DFT-LDA gives the (010) Ti3Ru surface (#71) (4.4 Å film) a surface energy γ of 2.27 J/m^2. PET-MAD-S 1.6 (machine-learned potential) gives the (11-20) surface of Mg2Pb3S3Se2 (R-3m) (6.0 Å film) a surface energy γ of 0.60 J/m^2. HSE06 hybrid DFT gives the (11-20) BaAu3Si surface (#160) (16.9 Å film) (remark: doubtful: it includes the strain energy of another functional's geometry) a surface energy γ of 0.75 J/m^2. HSE06 hybrid DFT predicts that the (110) Mg2La3In surface (#123) (11.0 Å film) (remark: doubtful: it includes the strain energy of another functional's geometry) has a surface energy γ of 0.81 J/m^2. SevenNet-l3i5 (machine-learned potential) gives the (100) LaSeCl surface (#62) (7.5 Å film) a surface energy γ of 0.57 J/m^2. PET-OMAD-S (machine-learned potential) predicts that the (100) WRh2Cu surface (#139) (5.8 Å film) has a surface energy γ of 2.71 J/m^2. HSE06 hybrid DFT gives the (100) ZrPdSn surface (#62) (13.0 Å film) (remark: doubtful: it includes the strain energy of another functional's geometry) a surface energy γ of 1.58 J/m^2. r2SCAN meta-GGA predicts that the (010) surface of CuGe2As3 (Cc) (17.8 Å film) has a surface energy γ of 0.74 J/m^2. GGA-PBEsol gives the (10-10) Ni3Au2CuSn6 surface (#164) (3.5 Å film) a surface energy γ of 0.97 J/m^2. GGA-PBEsol predicts that the (100) surface of ThCr2Si2-type SrCo2Si2 (I4/mmm) (3.9 Å film) has a surface energy γ of 1.73 J/m^2. r²SCAN+D3(BJ) gives the (010) ordered Cd0.25Zn0.75Se0.5Te0.5 surface (#8) (4.2 Å film) a surface energy γ of 0.37 J/m^2. vdW-DF3-opt1 gives the (11-20) surface of Mo3Ru2Ni (P-6m2) (8.2 Å film) (remark: doubtful: it includes the strain energy of another functional's geometry) a surface energy γ of 2.91 J/m^2. TM gives the (001) SrCuS2 surface (#63) (9.0 Å film) (remark: doubtful: it includes the strain energy of another functional's geometry) a surface energy γ of 0.65 J/m^2. DFT-LDA gives the (110) surface of Hf3FeRh2 (P4/mmm) (8.8 Å film) (remark: doubtful: it includes the strain energy of another functional's geometry) a surface energy γ of 2.15 J/m^2. HSE03 gives the (10-11) YbHg2 surface (#191) (10.6 Å film) (remark: doubtful: it includes the strain energy of another functional's geometry) a surface energy γ of 0.56 J/m^2. LDA (VWN) predicts that the (10-10) SrCa2O3 surface (#164) (12.0 Å film) (remark: doubtful: it includes the strain energy of another functional's geometry) has a surface energy γ of 1.92 J/m^2. MACE-MPA-0 (machine-learned potential) predicts that the (11-20) ordered Sn0.2Ge0.8Se0.4Te0.6 surface (#160) (6.2 Å film) (remark: doubtful: the cell's symmetry or starting geometry may have kept it from a lower structure) has a surface energy γ of 0.30 J/m^2. HSE06 hybrid DFT gives the (010) Ca3Ni2Ga3 surface (#12) (4.1 Å film) (remark: doubtful: it includes the strain energy of another functional's geometry) a surface energy γ of 0.86 J/m^2. EAM (force field) gives the (11-20) Ni2AgAl3 surface (#156) (6.9 Å film) a surface energy γ of 1.24 J/m^2. HISS predicts that the (11-20) La2PdAgGe2 surface (#187) (8.8 Å film) (remark: doubtful: it includes the strain energy of another functional's geometry) has a surface energy γ of 1.23 J/m^2. GGA-PBEsol gives the (100) Ir2Zn2B surface (#127) (8.5 Å film) a surface energy γ of 2.63 J/m^2. HISS predicts that the (100) Ti4Co surface (#87) (7.0 Å film) (remark: doubtful: it includes the strain energy of another functional's geometry) has a surface energy γ of 2.32 J/m^2. GGA-PBEsol predicts that the (0001) RhPd surface (#164) (8.9 Å film) has a surface energy γ of 1.48 J/m^2. rigid-ion Morse (force field) predicts that the (110) surface of Li2O (Fm-3m) (4.9 Å film) has a surface energy γ of 0.94 J/m^2. GGA-PBEsol gives the (100) ThRh2B2C surface (#139) (3.8 Å film) a surface energy γ of 2.28 J/m^2. HSE06 hybrid DFT predicts that the (110) YScN2 surface (#141) (9.9 Å film) has a surface energy γ of 2.28 J/m^2. vdW-DF-C09 predicts that the (10-10) Y3IrAu2In3 surface (#189) (19.8 Å film) (remark: doubtful: it includes the strain energy of another functional's geometry) has a surface energy γ of 1.63 J/m^2. r2SCAN meta-GGA gives the (11-20) CoAg surface (#156) (8.1 Å film) a surface energy γ of 1.16 J/m^2. GGA-PBEsol gives the (100) TiV5 surface (#65) (8.6 Å film) a surface energy γ of 2.47 J/m^2. DFT-LDA predicts that a (001) slab of potassium tetrachloridoferrate(III) (#14) (9.7 Å film) (remark: doubtful: it includes the strain energy of another functional's geometry) has a surface energy γ of 0.11 J/m^2. r²SCAN+D3(BJ) gives the (100) surface of SrAg2GaS4 (I-42m) (6.7 Å film) (remark: doubtful: it includes the strain energy of another functional's geometry) a surface energy γ of 0.62 J/m^2. DFT-LDA predicts that the (10-10) surface of Sc2GeSe (R-3m) (6.6 Å film) (remark: doubtful: it includes the strain energy of another functional's geometry) has a surface energy γ of 1.71 J/m^2.